SiO2 on Si(001) (model 3), O atom (bonded to 2 Si at 1.62 to 1.68 Å with an angle of 118°; 3.7 Å from the defect's centre; 0.5 Å into the Si from the interface) at a Si dangling bond (backed by three Si, a centre of the Pb family) with added F (charge 0; 0.5 Å into the Si from the interface) in a stack by HSE06 ΔSCF (remark: atoms' shifts narrowly missed their lab check; one small model of the interface) => core-level O 1s binding-energy shift (relative to the same atom without the defect) -0.05 eV
amorphous In-Ga-Zn oxide (In:Ga:Zn = 1:1:4), O atom (neighbours Zn at 2.01 Å (which has 4 O), In at 2.15 Å (5 O), In at 2.16 Å (6 O), Zn at 2.18 Å (5 O)), defect-free, quenched sample 2 by LAK ΔSCF on r2SCAN geometries (remark: not checked against measurements; a learned potential made the glass) => core-level O 1s binding-energy shift (relative to its element's mean in the defect-free film) -0.65 eV
amorphous In-Ga-Zn oxide (In:Ga:Zn = 5:1:6), hydroxyl's O at interstitial H (charge -1; with two electrons trapped on metals) by r2SCAN ΔSCF (remark: a learned potential made the glass; without the cell's charged background, about 0.2 eV higher per unit of positive charge; most sites may ionize in a larger cell; some sites aren't minima in HSE06; most sites include a lasting rearrangement of the glass; most sites are probably less stable than at charge +1) => core-level O 1s binding-energy shift (relative to its element's mean in the defect-free film, mean over 16 sites) 1.11 eV, core-level O 1s binding-energy shift (relative to its element's mean in the defect-free film, lowest of 16 sites) 0.31 eV, core-level O 1s binding-energy shift (relative to its element's mean in the defect-free film, highest of 16 sites) 2.41 eV, core-level O 1s binding-energy shift (relative to its element's mean in the defect-free film, mean over the 4 sites where it's bonded to 2 In and 1 Zn) 1.28 eV, core-level O 1s binding-energy shift (relative to its element's mean in the defect-free film, mean over the 5 sites where it's bonded to 1 In and 1 Zn) 0.55 eV, core-level O 1s binding-energy shift (relative to its element's mean in the defect-free film, mean over the 4 sites where it's bonded to 1 In and 2 Zn) 1.71 eV
a-InGaZnO₄ (low density, 5.53 g/cc), O atom (neighbours Ga at 1.83 Å (which has 4 O), Zn at 2.02 Å (4 O), In at 2.11 Å (5 O); 2.98 Å from the defect) at interstitial H (charge -1; as H on metal; nearest metals Ga at 1.5 Å, Ga at 2.5 Å, Zn at 2.8 Å, Ga at 3.3 Å and Ga at 3.4 Å) by r2SCAN ΔSCF (remark: not checked against measurements; a learned potential made the glass; usually not the lowest form at this charge; includes a lasting rearrangement of the glass; without the cell's charged background, about 0.2 eV higher per unit of positive charge) => core-level O 1s binding-energy shift (relative to its element's mean in the defect-free film) -0.04 eV
a-SiO₂ on a-InGaZnO₄, O atom (bonded to 1 H at 0.98 Å, 1 Zn at 2.09 Å and 2 In at 2.23 to 2.26 Å; bonded to the added H; 2.5 Å into the amorphous InGaZnO4 from the interface) at a Ga vacancy with added H (charge -2; 2.9 Å into the amorphous InGaZnO4 from the interface) in a stack by PBEsol ΔSCF on HSE06 geometries (remark: atoms' shifts narrowly missed their lab check; one small model of the interface; includes a wider rearrangement of the stack) => core-level O 1s binding-energy shift (relative to the mean line inside the amorphous InGaZnO4 without the defect) 0.48 eV, initial-state part of the O 1s shift (relative to the mean line inside the amorphous InGaZnO4 without the defect) -0.20 eV, final-state (screening) part of the O 1s shift (relative to the mean line inside the amorphous InGaZnO4 without the defect) 0.68 eV
amorphous form of Ga₂O₃, O atom (of a hydroxyl; neighbours Ga at 1.83 Å (which has 4 O), Ga at 1.93 Å (5 O); H at 1.019 Å; 1.02 Å from the defect) at interstitial H (charge -1; as a hydroxyl; nearest metals Ga at 2.2 Å, Ga at 2.7 Å, Ga at 3.0 Å, Ga at 3.2 Å and Ga at 3.3 Å) by HSE06 ΔSCF on r2SCAN geometries (remark: a learned potential made the glass; metals trap two of the electrons, and in HSE06 such forms are almost never as stable as charge +1; includes a lasting rearrangement of the glass; without the cell's charged background, about 0.2 eV higher per unit of positive charge) => core-level O 1s binding-energy shift (relative to its element's mean in the defect-free film) 0.78 eV
monoclinic ZrO₂, vacancy–H defect pair (V_{O}–Hᵢ), charge -1, on the O site with 4 Zr at 2.15 to 2.27 Å, atom: O with 4 Zr at 2.12 to 2.29 Å, 2.3 Å from the defect by r2SCAN ΔSCF (remark: such values missed their lab check) => core-level O 1s binding-energy shift (relative to the same site in the perfect crystal) -0.43 eV, core-level O 1s binding-energy shift (relative to the mean over O's sites in the perfect crystal) -0.21 eV, initial-state part of the O 1s shift (relative to the same site in the perfect crystal) -0.34 eV, final-state (screening) part of the O 1s shift (relative to the same site in the perfect crystal) -0.09 eV
wurtzite GaN (P63mc), O on N's site next to interstitial H, charge 0, atom: O with 4 Ga at 1.92 to 2.13 Å, part of the defect by r2SCAN ΔSCF (remark: such values missed their lab check) => core-level O 1s binding-energy shift (relative to O on N's site at charge +1) -1.09 eV, initial-state part of the O 1s shift (relative to O on N's site at charge +1) -1.14 eV, final-state (screening) part of the O 1s shift (relative to O on N's site at charge +1) 0.05 eV
clean Ge(100)-p(2×2) surface with asymmetric dimers, O atom (bonded to C, and to Ge of the surface) of intact adsorbed acetic acid, surface coverage 0.78 nm⁻² by HSE06 ΔSCF on r2SCAN+rVV10 geometries (remark: not checked against measurements; less sure, as electrons probably drifted into a level that the hole pulls down) => core-level O 1s binding-energy shift (relative to O bonded to C in gaseous AcOH) -0.11 eV
amorphous HfO2 on amorphous InGa3Zn2O8, O atom (bonded to 3 Hf at 2.01 to 2.16 Å; 5.9 Å into the amorphous HfO2 from the interface) in a stack by HSE06 ΔSCF (remark: atoms' shifts narrowly missed their lab check; one small model of the interface; includes this model's interface dipole) => core-level O 1s binding-energy shift (relative to the mean line inside the amorphous InGa3Zn2O8) -0.49 eV
(001)-oriented monoclinic HfO₂ on amorphous SiO₂, O atom (bonded to 1 Si at 1.59 Å and 1 Hf at 2.01 Å with an angle of 146°; 1.3 Å into the amorphous SiO2 from the interface) in a stack by r2SCAN ΔSCF on HSE06 geometries (remark: atoms' shifts narrowly missed their lab check; one small model of the interface; includes this model's interface dipole) => core-level O 1s binding-energy shift (relative to the mean line inside the monoclinic HfO2) -0.02 eV
SiO₂ on the Si₃N₄ substrate, O atom (bonded to 2 Si at 1.61 to 1.67 Å with an angle of 125°; 2.3 Å from the defect's centre; 0.8 Å into the amorphous Si3N4 from the interface) at a Si dangling bond (backed by two N and one O) with added Cl (charge 0; 0.1 Å into the amorphous SiO2 from the interface) in a stack by PBEsol ΔSCF on HSE06 geometries (remark: atoms' shifts narrowly missed their lab check; one small model of the interface; includes this model's interface dipole) => core-level O 1s binding-energy shift (relative to the mean line inside the amorphous SiO2 without the defect) -0.34 eV, initial-state part of the O 1s shift (relative to the mean line inside the amorphous SiO2 without the defect) 0.34 eV, final-state (screening) part of the O 1s shift (relative to the mean line inside the amorphous SiO2 without the defect) -0.68 eV
amorphous gallium zinc oxide with an atomic Ga:Zn ratio of 1:1, O atom (neighbours Ga at 1.82 Å (which has 4 O), Ga at 1.94 Å (3 O), Ga at 1.96 Å (5 O); 2.8 Å from the defect) at an O vacancy (charge 0; the missing O was bonded to 3 Ga; nearest metals Ga at 1.5 Å, Ga at 1.7 Å, Ga at 2.7 Å, Zn at 3.1 Å and Zn at 3.2 Å) by LAK ΔSCF on r2SCAN geometries (remark: not checked against measurements; a learned potential made the glass) => core-level O 1s binding-energy shift (relative to its element's mean in the defect-free film) 0.15 eV
hydroxyl-terminated hexagonal La₂O₃(0001) with a surface OH density of 10.0 nm⁻², surface O atom (bonded to 5 La; 3.2 Å below the surface's top heavy atom; one of 4 alike) by HSE06 ΔSCF on r2SCAN+rVV10 geometries (remark: its lab check passed, but had no case like this; one of several forms of this termination; the surface is metastable, as it has a lower form; the substrate's O line converged slowly; a little less sure, as it converged slowly) => core-level O 1s binding-energy shift (relative to the substrate's own line) -0.20 eV
amorphous In-Ga-Zn oxide (In:Ga:Zn = 1:3:6), O atom (neighbours Ga at 1.79 Å (which has 4 O), Ga at 1.79 Å (4 O), Zn at 2.39 Å (5 O); 2.58 Å from the defect) at an O vacancy holding one H (charge +1; as H on metal; the missing O was bonded to 1 Ga and 3 Zn; nearest metals Zn at 1.8 Å, Zn at 1.9 Å, Zn at 2.3 Å, Ga at 2.8 Å and Zn at 3.3 Å) by r2SCAN ΔSCF (remark: not checked against measurements; a learned potential made the glass; without the cell's charged background, about 0.2 eV higher per unit of positive charge) => core-level O 1s binding-energy shift (relative to its element's mean in the defect-free film) 0.31 eV
α-Al₂O₃ (R3̄c), Ge atom occupying an Al lattice site (Ge_{Al}), charge +1, atom: O with 1 Ge at 1.85 Å and 3 Al at 1.89 to 2.02 Å, 1.8 Å from the defect by PBEsol ΔSCF on r2SCAN geometries (remark: such values missed their lab check) => core-level O 1s binding-energy shift (relative to the perfect crystal) 0.84 eV